## LiIn5Se8 (space group P-42m)
r2SCAN+rVV10 results
field gradient Vzz (Li): -0.026 ×10²¹ V/m²
field gradient's asymmetry (Li): 0.00
quadrupole coupling size (Li): 0.025 MHz
highest NQR line (Li): 0.013 MHz